Simulation summary

| Crystal | Space group | Theory | Modulus of rigidity [GPa] | Elastic modulus [GPa] |
|---|---|---|---|---|
| Na₂Ge₃P₃ | No. 12 | DFT-r2SCAN | 21 | 53 |
| Rh₅Ge₂Bi | No. 55 | r²SCAN+rVV10 | 56 | 150 |
| LiMgPt2 | Fm-3m | DFT-r2SCAN | 46 | 124 |
| MgMoN₂ | No. 160 | DFT-r2SCAN | 191 | 461 |
| Pt₄Cu₅ | No. 139 | DFT-r2SCAN | 55 | 151 |
| LiMnN | No. 123 | DFT-r2SCAN | 67 | 156 |
| MgZnAl₄As₄Te₂ | No. 31 | DFT-r2SCAN | 32 | 81 |
| MgGaAsS | No. 160 | r²SCAN+rVV10 | 30 | 79 |
| Zr₈Ge₈Sb₂AsTe₅ | No. 25 | DFT-r2SCAN | 45 | 104 |
| AgZn₂GaSe₄ | No. 121 | r²SCAN+rVV10 | 23 | 62 |
| pyrochlore Ca₂Ta₂O₇ | - | r²SCAN+rVV10 | 109 | 268 |
| CaY₄W₂O₁₂ | No. 12 | DFT-r2SCAN | 66 | 171 |
| KAgS | No. 63 | r²SCAN+rVV10 | 12 | 30 |
| LiGaNb2O4 | P63/mmc | DFT-r2SCAN | 107 | 259 |
| Cd₃Sn | No. 221 | DFT-r2SCAN | 4 | 11 |
| Rh₃Sn₄Sb₃O₂₀ | No. 35 | DFT (LDA) | 90 | 238 |